Formula & Space group & Method & Remark & Result & observed \\
\hline
Ra$_4$AcMn$_3$O$_{12}$ & R$\bar{3}$m & r2SCAN+U & - & density of states at the Fermi energy including spin-orbit interaction 0.39 per eV per atom & - \\
Ce$_2$Pt$_2$In & P4/mbm & DFT (r2SCAN) & - & N_5d(E$_F$) of Ce in states/(eV·Ce atom) 0.60; N_4f(E$_F$) of Ce in states/(eV·Ce atom) 1.88; N_5d(E$_F$) of Pt in states/(eV·Pt atom) 0.16; N_5s(E$_F$) of In in states/(eV·In atom) 0.052; N_5p(E$_F$) of In in states/(eV·In atom) 0.57 & - \\
Cs$_2$AgAcCl$_6$ & Fm$\bar{3}$m & r2SCAN+rVV10 shifted to the HSE06 gap & - & photon energy at which the direct absorption coefficient reaches 10 μm⁻¹ 6.10 eV; α$_{dir}$(589 nm) 0.00 per μm; ideal solar cell efficiency for a 0.5 μm thick absorber with direct absorption only 0.0 % & - \\
CaCoO$_3$ & P$\bar{1}$ & r2SCAN+U & - & minimum Co–O interatomic distance 1.83 Å; minimum Ca–O interatomic distance 2.36 Å & - \\
Ra$_2$CeNbO$_6$ & C2/m & r2SCAN+U & - & magnetization 0.070 T & - \\
YSb3Te6 & P21/m & r2SCAN+rVV10 & - & electron density-of-states effective mass 1.0 m₀; effective density of states in the conduction band at 300 K 2.6e+19 cm^-3; energy separation between the two lowest conduction bands 0.01 eV; hole mass 0.61 m₀; hole DOS effective mass 0.78 m₀; N$_v$ at 300 K 1.7e+19 cm^-3 & - \\
Bi$_2$MgO$_5$ & Pbca & r2SCAN shifted to the HSE06 gap & - & calculated optical absorption onset relative to E$_g$ 0.61 eV; photon energy at which the direct absorption coefficient reaches 10 μm⁻¹ 2.84 eV; α$_{dir}$(589 nm) 0.32 per μm; ideal solar cell efficiency for a 0.5 μm thick absorber with direct absorption only 13.9 % & - \\
HfPd$_6$In & P4/mmm & DFT (r2SCAN) & metallic, and in good metals electrons carry most of the heat & B/G 2.43; P-wave velocity V$_P$ 4.70 km s⁻¹; v$_t$ 2.43 km s⁻¹; average sound velocity 2.72 km s⁻¹; θ$_D$ 322 K; minimum lattice contribution to the thermal conductivity 0.84 W/(m·K) & - \\
MgFe$_2$(PO$_4$)$_2$(OH)$_2$·8H$_2$O & P$\bar{1}$ & r2SCAN+U & - & mean Bader charge on magnesium atoms 1.79 e; mean Bader charge on iron atoms 2.03 e; mean Bader charge on hydrogen atoms 0.63 e; mean Bader charge on phosphorus atoms 3.88 e; mean Bader charge on oxygen atoms -1.39 e & - \\
Ru2GaB2 & I4/mmm & DFT (r2SCAN) & - & L* (CIELAB colour) 72; CIE 1976 a* coordinate -5; b* coordinate in CIELAB colour space -2; C* value in CIELAB color space 6 & - \\
ZnCoTeO$_6$ & P$\bar{3}$1c & r2SCAN+U & - & shear modulus μ 64.5 GPa; Young's modulus 170 GPa; Poisson's ratio 0.32; density ρ 6.11 g/cm^3; B 146 GPa; A^U 0.84 & - \\
Nb5Si4 & P41212 & DFT (r2SCAN) & - & mean atomic volume 16 Å³ per atom & - \\
lead fluorochloride & Pnma & DFT (r2SCAN) & - & formation energy from the elements -2.0 eV/atom & PbClF (P4/nmm): formation enthalpy -534.7 kJ/mol (298 K) \\
Tl3Cd2I7 & Pbam & r2SCAN+rVV10 & - & effective mass of holes in the b direction 0.57 m₀; m$_h$* (∥ c) 0.75 m₀; hole effective mass along the a axis 4.3 m₀ & - \\
CrMnFeAs & F$\bar{4}$3m & DFT (r2SCAN) & - & L* (CIELAB colour) 77; CIE 1976 a* coordinate 6; b* coordinate in CIELAB colour space 0.00; C* value in CIELAB color space 6 & - \\
La$_3$Rh$_2$Pt$_2$Ge$_4$ & Immm & DFT (r2SCAN) & - & mean Bader charge on lanthanum atoms 1.63 e; mean Bader charge on rhodium atoms -0.65 e; mean Bader charge on platinum atoms -1.33 e; mean Bader charge on germanium atoms -0.24 e & - \\